CoNi2Al6 in P-3m1; DFT-PBE; mass per unit volume: 4.095 g/cm^3; average nearest-neighbor distance ⟨d_NN⟩: 2.448 Å; a: 4.011 Å; unit cell dimension c: 9.843 Å; Al-site bond distance averaged over the first neighbor shell: 2.580 Å
1T-SnSe2 in P-3m1, +2.25% uniaxial strain along [11-20]; DFT-HSE06; computed smallest direct gap: 1.143 eV [expt.: unstrained SnSe2 (CdI2 type, P-3m1): smallest direct gap = 1.97 eV (single crystal, 77 K, allowed direct transitions, optical absorption edge)]